Computed values

tetragonal V2RuFe (P4/mmm, No. 123) by LAK (remark: doubtful) => calculated Eg 0.00 eV
monoclinic Cd2ZnCl6 (C2/m, No. 12), +1.6% biaxial strain parallel to (010), zero out-of-plane strain by PBE+D3(BJ) => calculated Eg 3.53 eV
tetragonal Ba2TiSnO6 (P4/mmm, No. 123) by GGA-PBEsol => calculated Eg 2.13 eV
In8AsPSb6 (Imm2) by DFT-LDA => calculated Eg 0.00 eV
orthorhombic Na2NiO2 (Immm, No. 71) by GW (G₀W₀@PBE) => calculated Eg 2.21 eV
TiO2 (Fd-3m), +3% biaxial strain in the (001) plane by PBE0 => calculated Eg 5.24 eV; vs experiment: unstrained TiO2 (anatase, I41/amd): band gap = 3.15 eV
monoclinic Ti2ZrMoC4 (C2/m, No. 12), (001) plane strained biaxially by +1.5% by GGA-PBE => calculated Eg 0.00 eV
rhombohedral ScBi2GaO6 (R-3, No. 148), (0001) plane strained biaxially by -3% by HSE => calculated Eg 3.60 eV